compound  system  theory  remark  shortest ruthenium-ruthenium bond from adsorbate to surface [Å]  d_Ru–F of the adsorbed species [Å]
RuF on SiF-precovered Ru(0001) (7.9 SiF/nm²)  supercell area of 1.02 nm²  rev-vdW-DF2  the layer rearranges into a lower form than its reference; the search may have missed a lower arrangement of the layer  2.45  1.89